DFT results

| Crystal | Symmetry | Case | Theory | Remark | Result |
|---|---|---|---|---|---|
| monoclinic zirconium dioxide | P2$_{1}$/c | C$_\text{i}$ center, net spin moment: 0 μB for charge +4, 1 μB for charge +3, metastable defect configuration for charge +3 | r2SCAN + one-dimensional multiphonon theory with HSE06 coupling | one charge is never the lowest (negative U); from an extrapolated curve; other routes probably dominate; near or past the s-wave limit, so it only shows fast capture; such values missed their lab check badly, and real capture can be far faster | direct multiphonon electron capture cross-section at 300 K, charge state +4 1e-13 cm² |
| α-cristobalite SiO$_{2}$(101) surface with 4.9 single silanol groups/nm² | - | reaction O-SiH2(NHtBu)* + NH2 → O-SiH(NHtBu)* + NH3 (hydrogen abstraction by a radical; following O-H* + SiH2(NHtBu)2 → O-SiH2(NHtBu)* + tBuNH2; the grafted Si is bonded to one O of the surface), 1.63 nm² supercell | r2SCAN+rVV10 | not checked against measurements; no other adsorption site was searched | adsorption energy E$_{ads}$ of the reactant (negative = exothermic) -0.51 eV |